formula & space group & case & functional & remark & result \\
\hline
magnesium mercury sulfide Mg$_3$HgS$_4$ & P$\bar{4}$3m & - & PBEsol & - & Voigt–Reuss–Hill shear modulus 17.35 GPa; Hill Young's modulus E$_H$ 47.33 GPa; elastic stiffness constant C$_{11}$ 70.68 GPa; elastic stiffness constant C$_{12}$ 51.77 GPa; elastic stiffness constant C$_{44}$ 26.02 GPa \\
Zn4S2SeTe & C2/m & - & PET-OMat-S (machine-learned potential) & - & lowest optical-branch frequency at the BZ center (negative for an imaginary mode) -71.18 1/cm \\
Ca-Rh-Cu compound Ca$_2$Rh$_3$Cu & R$\bar{3}$m & - & PET-OMat-S (machine-learned potential) & without LO-TO splitting & highest-frequency Γ mode without LO–TO splitting 251 1/cm \\
strontium titanium hafnium oxide Sr$_3$Ti$_2$HfO$_9$ & P$\bar{3}$m1 & - & PBEsol & without LO-TO splitting & highest-frequency Γ mode without LO–TO splitting 852 1/cm \\
Zr-Ta-Pt compound ZrTaPt & P4/nmm & - & EAM (force field) & doubtful: it relaxed to a cell whose proportions differ from the given one's by over 8% & Voigt–Reuss–Hill shear modulus 41.86 GPa; Hill Young's modulus E$_H$ 115.1 GPa; elastic stiffness constant C$_{11}$ 189.3 GPa; elastic stiffness constant C$_{12}$ 139.9 GPa; elastic stiffness constant C$_{13}$ 138.8 GPa; elastic stiffness constant C$_{33}$ 170.3 GPa \\
Nb2Rh & I4/mcm & - & r²SCAN & - & ρλ along the c-axis 14.68 10⁻¹⁶ Ω m² \\
Ta3Nb5Au2 & Amm2 & - & HISS & - & density of electronic states g(E) within roughly 0.2 eV on either side of the Fermi level 0.712 states/eV per atom \\
lutetium copper silicide LuCuSi & P6$_3$mc & +2% biaxial strain in the (0001) plane & HSE06 & - & calculated VBM–CBM gap 0.00 eV \\
Co-Cu-Sn compound CoCu$_4$Sn & F$\bar{4}$3m & - & LDA & not the ground state & density of electronic states g(E) within roughly 0.2 eV on either side of the Fermi level 0.871 states/eV per atom; near-E$_F$ spin polarization -37.13 % \\
copper scandium telluride CuScTe$_2$ & R3m & - & TPSS & - & conduction-band effective mass 1.81 m₀ \\
B$_2$PAs & I$\bar{4}$2d & -3% uniaxial strain along [110] & HISS & - & calculated VBM–CBM gap 1.95 eV \\
sodium aluminum iodide Na$_2$AlI$_3$ & Immm & - & PET-MAD-S 1.6 (machine-learned potential) & without LO-TO splitting & highest-frequency Γ mode without LO–TO splitting 144 1/cm \\